Calculated properties

H2 on alpha-cristobalite SiO2(101) bearing 4.9 surface F per nm² (coverage 0.61 per nm², intact) was studied in rev-vdW-DF2//r2SCAN+rVV10 (remark: not checked against measurements), where its binding energy to the surface (negative if bound) equals -0.07 eV.
MoS2 (N = 6) in the AbA–CaC–BcB–CaC–AbA–BcB stacking order (sites lettered from the bottom, anions in capitals) was studied in HSE06 on r2SCAN+rVV10 geometries (remark: not checked against measurements), where its V_2 − V_1 (mean electrostatic potential at each layer's atoms, layers numbered from the bottom) equals 56.7 mV, its V_3 − V_2 (mean electrostatic potential at each layer's atoms, layers numbered from the bottom) equals 51.0 mV, its V_4 − V_3 (mean electrostatic potential at each layer's atoms, layers numbered from the bottom) equals -50.9 mV, its V_5 − V_4 (mean electrostatic potential at each layer's atoms, layers numbered from the bottom) equals -51.7 mV and its V_6 − V_5 (mean electrostatic potential at each layer's atoms, layers numbered from the bottom) equals -56.7 mV.
The etch step (*Ge)2(*GeH)Ge(OH) + HF(g) + H2O(g) → (*Ge)2GeF(OH) + *GeH2 + H2O(g) (HF breaking the Ge-Ge dimer bond, with H2O as the proton's relay) on (100) face of germanium in the 2×1 reconstruction, with each dimer passivated by one OH and one H and OH confined to one side of the row (at the Ge that starts bonded to O at 1.80, Ge at 2.44, Ge at 2.45 and Ge at 2.51 Å, whose 2.51 Å bond breaks, 1.28 nm² cell) was studied in HSE06-D3(BJ)//r2SCAN+rVV10 (remark: its k-points omit Γ, so the gap may be too wide), where its calculated thin-slab bandgap (before the etch step, surface states included) equals 1.77 eV, its pre-reaction highest occupied energy level of the slab with respect to vacuum equals -5.32 eV, its energy of the lowest unoccupied state of the initial slab, referenced to vacuum equals -3.55 eV, its calculated E_g of the thin slab at the TS, surface states included equals 1.65 eV, its calculated E_LUMO − E_HOMO of the reacted thin slab (surface states counted, any gas product removed) equals 1.86 eV and its E_HOMO − E_vac of the slab (after the step, any gaseous product desorbed) equals -5.36 eV.
Within transition-state theory with Eckart tunneling on ωB97M-V//ωB97X-D3(BJ), the gas-phase oxygen transfer Ir(Me-amd)(CO) + N2O → IrO(Me-amd)(CO) + N2 (Me-amd: N,N'-dimethylacetamidinate) (remark: this method missed its lab check on rates; needs a change of spin, so may be far slower; strong spin-orbit coupling is left out; a far lower saddle may exist) is found to have a base-10 logarithm of the high-pressure-limit probability of reaction per collision on the singlet potential energy surface at 100 °C of -5.6, a base-10 logarithm of the high-pressure-limit probability of reaction per collision on the singlet potential energy surface at 200 °C of -5.5, a base-10 logarithm of the high-pressure-limit probability of reaction per collision on the singlet potential energy surface at 300 °C of -5.5 and a base-10 logarithm of the high-pressure-limit probability of reaction per collision on the singlet potential energy surface at 400 °C of -5.4.
Within RPBE//r2SCAN+rVV10, the reaction F(g) → F(surface) on bare Ru(10-10) following fluorine adsorption, 6.5 × 10¹⁴ cm⁻² F added (0.92 nm² cell) (remark: r2SCAN+rVV10 missed its lab check; its electronic state is in doubt; r2SCAN+rVV10's magnetism here may be an artefact) is found to have a coverage-averaged reaction energy, 0 → this coverage of -3.90 eV.
gaseous ZnFBr (name: bromofluorozinc) was studied in G0W0@ωB97X-D3(BJ)//ωB97X-D3(BJ), where its E_B of occupied level 1 (numbered from the HOMO, degenerate levels grouped) equals 11.4 eV.
Within binary-encounter-Bethe (BEB) theory on Hartree-Fock orbitals with an ωB97M-V threshold, gaseous Pt(MeCp) (name: (methylcyclopentadienyl)platinum) (remark: not checked against measurements) is found to have a total ionisation cross section σ_ion for 8 eV electrons of 0.319 Å², a total ionisation cross section σ_ion for 10 eV electrons of 1.17 Å² and a total ionisation cross section σ_ion for 12 eV electrons of 2.62 Å².
Diffusion of interstitial S in WC in P-6m2, No. 187 (at rest S takes a site of C and pushes that atom out, in the fastest direction, within the (001) plane, under 1 bar each of H2S and H2, as if the solution stayed dilute and no compound formed) was studied in r2SCAN + harmonic transition-state theory (remark: not checked against measurements; the small cell strains the saddle, raising its energy; a lower path may have been missed), where its log₁₀ of the permeability Φ (atoms m⁻¹ s⁻¹) at 100 °C equals -120.9, its log₁₀ of the permeability Φ (atoms m⁻¹ s⁻¹) at 400 °C equals -58.3 and its log₁₀ of the permeability Φ (atoms m⁻¹ s⁻¹) at 800 °C equals -29.1.
Within DFT-HSE06, Ge_Zn in zinc-blende ZnSe (in its lowest form at each charge) (remark: not checked against measurements) is found to have a formation energy change ΔE_form of the defect in charge state 0 for a -1.5% hydrostatic change in cell volume of 93 meV, a formation energy change ΔE_form of the defect in charge state 0 for a +1.5% hydrostatic change in cell volume of -90 meV, a change in defect formation energy at -2% biaxial strain in the (001) plane for charge state 0 of 94 meV, a change in defect formation energy at +2% biaxial strain in the (001) plane for charge state 0 of -111 meV, a ΔE^f (q = 0, σ ∥ [110], ε = -1%) of 21 meV and a ΔE^f (q = 0, σ ∥ [110], ε = +1%) of -32 meV.
Within LAK on r2SCAN geometries, an O atom (of a hydroxyl; neighbours In at 2.18 Å (which has 5 O), In at 2.22 Å (6 O), In at 2.55 Å (6 O); H at 0.971 Å; 0.97 Å from the defect) at interstitial H (charge +1; as a hydroxyl; nearest metals In at 2.6 Å, In at 2.7 Å, In at 2.7 Å, Zn at 2.9 Å and Ga at 2.9 Å) in amorphous mixed oxide of indium, gallium and zinc in the atomic proportions 5:1:6 (remark: such values missed their lab check; a learned potential made the glass; includes a lasting rearrangement of the glass) is found to have a ¹⁷O quadrupole coupling constant (C_Q) of -6.25 MHz and an EFG asymmetry parameter η of 0.59.
Within HISS, the (Vac_N + O_N) complex in beta-Si3N4 (on the N site with 3 Si neighbours at a mean 1.73 Å and the N site with 3 Si neighbours at a mean 1.74 Å, net spin 0 μB at charge 0 and 1 μB at charge -1, in a metastable form at charge -1) (remark: such values missed their lab check) is found to have a Franck–Condon shift d_FC in charge state 0, from the geometry of charge state -1 of 1.08 eV, a S_HR in charge state 0, from the geometry of charge state -1 of 21, a ħω_eff, charge state q = 0, along the 0/-1 configuration coordinate of 45 meV, a Franck–Condon shift d_FC in charge state -1, from the geometry of charge state 0 of 0.98 eV, a S_HR in charge state -1, from the geometry of charge state 0 of 19 and a ħω_eff, charge state q = -1, along the 0/-1 configuration coordinate of 43 meV.
A Zn atom (bonded to 4 O at 1.88 to 2.06 Å) in amorphous In-Ga-Zn oxide (In:Ga:Zn = 1:3:6) (defect-free, quenched sample 8) was studied in HSE06 on r2SCAN geometries (remark: such values missed their lab check; a learned potential made the glass; the sign means little, as η is near 1), where its nuclear quadrupole coupling constant C_Q of ⁶⁷Zn equals 24.7 MHz.